Computed values

cubic TiO2 [Fd-3m]
functional: GW (G₀W₀@PBE)
theoretical minimum direct band gap: 5.457 eV
measured: TiO2 (anatase, I41/amd): smallest direct gap = 3.5 eV

trigonal Ba3SrMn4O12 [P-3m1]
functional: rSCAN
remark: not the ground state
theoretical energy gap: 1.15 eV

orthorhombic Ba2NdFe3O7 [Fmmm]
functional: PBE+U
lattice constant a: 7.776 Å
b-axis lattice constant: 8.267 Å
c-axis lattice parameter: 23.76 Å

Pb3Ti2SnO9 [Cm], -2% uniaxial strain along [001]
functional: GGA-PBE
maximum first-shell Ti–neighbour separation r_max: 1.744 Å
avg. transverse strain εT: 0.246 %

InSe, 2D sheet, +0.75% equibiaxial in-plane strain
functional: GGA-PBE
theoretical minimum direct band gap: 1.396 eV

WVS2Te2 [P-6m2]
functional: GGA-PBE
N(E) within ~0.2 eV of EF: 0.347 states/eV per atom
spin polarization near the Fermi level: -35.66 %
highest spin magnetic moment among all atomic sites: 0.877 μB

orthorhombic Hf2CoPt3Si4 [C222]
functional: r²SCAN+rVV10
N(E) within ~0.2 eV of EF: 0.435 states/eV per atom
spin polarization near the Fermi level: 12.08 %
highest spin magnetic moment among all atomic sites: 1.144 μB

2H-VTe2 [P63/mmc]
functional: r²SCAN+rVV10
D(EF): 0.165 states/eV per atom
spin polarization near the Fermi level: 41.60 %
highest spin magnetic moment among all atomic sites: 1.211 μB

Fe4CoPt2Ni [Cm], -1.5% biaxial strain in the (001) plane
functional: PET-OMat-S (machine-learned potential)
strain-induced change in total energy: 4.344 meV atom⁻¹
avg. in-plane stress (+ = tension): -3.792 GPa

orthorhombic CdZnSeTe [Ima2]
functional: Stillinger-Weber (force field)
cell volume per atom: 28.0 Å^3/atom

NbSe2, sheet
functional: r²SCAN
N(E) within ~0.2 eV of EF: 0.895 states/eV per atom

trigonal GaAlN2 [P3m1]
functional: GGA-PBE
lattice constant a: 3.173 Å
c-axis lattice parameter: 15.41 Å
calculated density: 4.625 g/cm³
average nearest-neighbor distance: 1.926 Å
min. Al–1NN distance: 1.908 Å
maximum first-shell Al–neighbour separation r_max: 1.924 Å